Simulation summary

revPBE0 gives RbKAg2Cl6 (space group P-1) (at 8 GPa) a calculated smallest valence-to-conduction band gap at the same k-point of 0.626 eV.
hybrid DFT (HSE06) predicts that PtNi<sub>2</sub>CuAl<sub>4</sub> (space group P4mm) has a B<sub>0</sub> of 160 GPa.
hybrid DFT (HSE06) predicts that SbAs<sub>3</sub>Te<sub>6</sub> (space group P2<sub>1</sub>/m) ((001) biaxial strain, ε = +2.4%) has a mean atomic volume of 32.5 Å3/atom.
PET-OMat-S (machine-learned potential) gives Zr2Co2Au (space group Immm) a modulus of rigidity (Hill average) of 34.56 GPa, a Hill-averaged Young's modulus of 96.19 GPa, a Poisson's ratio ν<sub>H</sub> in the Hill approximation of 0.392, an aggregate compressional wave velocity V<sub>P</sub> of 4.409 km/s, a polycrystalline transverse sound velocity of 1.861 km/s and a Debye temperature Θ<sub>D</sub> from the average sound velocity of 245.8 K.
DFT (PBEsol) predicts that CsAgC<sub>2</sub> (space group P4<sub>2</sub>/mmc) has a mean atomic volume of 29.1 Å3/atom.
DFT (PBEsol) predicts that cubic BaZrO3 (space group Pm-3m) (-3% biaxial strain in the (110) plane) has an electron band mass of 0.46 mₑ.
AM05 predicts that Sr<sub>2</sub>Ir<sub>2</sub>GeSi (space group P4mm) has a calculated E<sub>gap</sub> of 0.00 eV.
DD-r2SCANH gives CH<sub>7</sub>Al<sub>3</sub>O (space group P-1) a calculated E<sub>gap</sub> of 4.14 eV.
MS-B86bl predicts that Ba<sub>3</sub>ZnN<sub>2</sub>O (space group P4/mmm) has a calculated E<sub>gap</sub> of 0.69 eV.
DFT (PBEsol) gives Zr<sub>6</sub>C<sub>2</sub>N (space group P-31m) (remark: doubtful: the cell is unstable against strain in DFT) a B<sub>0</sub> of 129 GPa.
DFT-LDA gives Sb3Ga3P2As4 (space group P3m1) an electronic DOS in a window of about ±0.4 eV centered on the Fermi energy of 0.313 states/eV per atom.
DFT (PBEsol) gives SnGeSi2N4 (space group I-4) a mean atomic volume of 12.6 Å3/atom.
DFT (r2SCAN) predicts that MgCoPt<sub>2</sub>B (space group P4/mmm) (lattice fixed to that of MgCoNi<sub>2</sub>B) has an average nearest-neighbour interatomic distance of 2.058 angstrom and an average of the 2 shortest interatomic distances from the Pt site of 1.909 angstrom.
DFT-LDA gives Ca<sub>2</sub>IrAlO<sub>6</sub> (space group C2/m) a net magnetization of 0.00 μB/atom.
DFT-LDA gives Mg2CuAl (space group P63/mmc) a mean atomic volume of 16.7 Å3/atom.
DFT (r2SCAN) gives AgCuInGaSe4 (space group I-4) (+3% biaxial strain in the (100) plane) an E(ε) − E(0) of 7.821 meV per atom and a mean in-plane normal stress in the tension-positive convention of 1.689 GPa.
SOGGA gives Rh3GaC (space group Pm-3m) a mean atomic volume of 12.6 Å3/atom.
hybrid DFT (HSE06) gives Ba<sub>2</sub>InBiO<sub>6</sub> (space group P4/mmm) (ordered P4/mmm structure with 67% unlike-atom pairs) (remark: doubtful: it includes the strain energy of another functional's geometry) an energy per atom referenced to the Fm-3m atomic arrangement of 16.18 meV per atom.
optB86b-vdW gives CoPt<sub>4</sub>Ni<sub>2</sub>Cu (space group P4mm) (remark: doubtful: it includes the strain energy of another functional's geometry) a formation enthalpy of -0.10 eV/atom.
MACE-MPA-0 (machine-learned potential) gives Ca<sub>2</sub>LiGe<sub>3</sub>Al<sub>4</sub> (space group P-4m2) a second-order elastic constant C<sub>44</sub> of 5.33 GPa, a Poisson's ratio ν<sub>H</sub> in the Hill approximation of 0.380, an aggregate compressional wave velocity V<sub>P</sub> of 4.359 km/s, a polycrystalline transverse sound velocity of 1.916 km/s and a Debye temperature Θ<sub>D</sub> from the average sound velocity of 236.6 K.
HSEsol predicts that Mg<sub>2</sub>Cd<sub>8</sub>S<sub>6</sub>TeSe<sub>3</sub> (space group Pm) (at p = 6 GPa) has a calculated smallest valence-to-conduction band gap at the same k-point of 1.784 eV.
DFT (PBEsol) gives Zr<sub>2</sub>Ti<sub>2</sub>C<sub>3</sub>N (space group R-3m) an electronic DOS in a window of about ±0.2 eV centered on the Fermi energy of 0.245 states/eV per atom.
DFT (r2SCAN) predicts that LiVPO5 (space group Pnma) has a highest spin magnetic moment among all atomic sites of 1.014 Bohr magnetons.
vdW-DF predicts that MnFe<sub>2</sub>Pd<sub>2</sub>Ni<sub>7</sub> (space group Pmm2) ((001) biaxial strain, ε = +3%) has a net magnetization of 1.20 μB/atom.
DFT (r2SCAN) gives SrLaRu2Ge2 (space group P4mm) (+2.25% shear strain between [100] and [001]) an electronic DOS in a window of about ±0.2 eV centered on the Fermi energy of 0.691 states/eV per atom, an E(ε) − E(0) of 0.895 meV per atom and a tangential stress of 0.553 GPa.
MACE-MPA-0 (machine-learned potential) predicts that Cd<sub>3</sub>Hg<sub>4</sub>S<sub>3</sub>Se<sub>4</sub> (space group R3m) (remark: without LO-TO splitting) has a highest Γ-point phonon frequency of 223 1/cm.
PET-OMat-S (machine-learned potential) gives CaCuBi (space group F-43m) a modulus of rigidity (Hill average) of 27.27 GPa, a Hill-averaged Young's modulus of 69.40 GPa, a ΔE relative to P63/mmc of -15.40 meV per atom, a Poisson's ratio ν<sub>H</sub> in the Hill approximation of 0.273, an aggregate compressional wave velocity V<sub>P</sub> of 3.557 km/s and a polycrystalline transverse sound velocity of 1.989 km/s.
DFT (r2SCAN) gives Zr<sub>2</sub>PdMn<sub>3</sub>Al<sub>2</sub> (space group P3m1) ((10-10) biaxial strain, ε = -0.8%) an electronic DOS in a window of about ±0.2 eV centered on the Fermi energy of 0.454 states/eV per atom, a spin polarization ratio near the Fermi energy of -28.85 % and a highest spin magnetic moment among all atomic sites of 3.878 Bohr magnetons.
DD-r2SCANH gives C<sub>6</sub>Cl<sub>2</sub>N<sub>2</sub>S<sub>4</sub> (space group P2<sub>1</sub>/c) (at p = 4 GPa) a calculated E<sub>gap</sub> of 1.09 eV.
DFT (r2SCAN) gives RuPt (space group P4/mmm) (+1.12% shear strain between [001] and [100]) a lowest zone-center optical phonon frequency (negative if imaginary) of 155.8 1/cm.
DFT (PBEsol) gives Mn<sub>3</sub>NbZn<sub>8</sub> (space group P3m1) an electronic DOS in a window of about ±0.4 eV centered on the Fermi energy of 0.541 states/eV per atom, a spin polarization ratio near the Fermi energy of -45.70 % and a highest spin magnetic moment among all atomic sites of 3.397 Bohr magnetons.
PET-OMat-S (machine-learned potential) predicts that Pb<sub>2</sub>Mg<sub>3</sub>SnS<sub>6</sub> (space group P3m1) (remark: without LO-TO splitting) has a highest Γ-point phonon frequency of 327 1/cm.